Q: What does r²SCAN-D4/SMD//B3LYP-D4 give for aqueous-phase HBr attack cleaving the Ti–N linkage of the Ti(OH)3-NHTi(OH)3 cluster representing an oxidized titanium nitride surface (reactants plus 3 explicit H2O, preformed etchant complex conc. 1 M, incoming group attaches to the metal first) (remark: this method missed its lab check; rough, as its top isn't a saddle; the metal has fewer neighbors than in many solids, so may react far more easily than its film; the metal may hold too few waters; ωB97M-V's barriers on metals are below measured ones; forms with a further bridge, which can be much lower, were left out)?
A: The Gibbs energy of activation at 25 °C taken as the largest increase from the reactants or any preceding minimum is 28.6 kJ/mol and the lg(k/s⁻¹) per bond from Eyring theory at 25 °C and c(preassociated etchant) = 1 mol/L is 7.8.

Q: What does r²SCAN-D4/SMD//B3LYP-D4 give for aqueous-phase hydrolysis by H2O of the Si–O bond of the SiO_xN_y model cluster Si(OH)3-OSi(NH2)3 (in pure water, 3 extra waters treated explicitly, associative pathway other than the most favorable one found) (remark: this method missed its lab check)?
A: The Gibbs energy of activation at 25 °C taken as the largest increase from the reactants or any preceding minimum is 71.7 kJ/mol.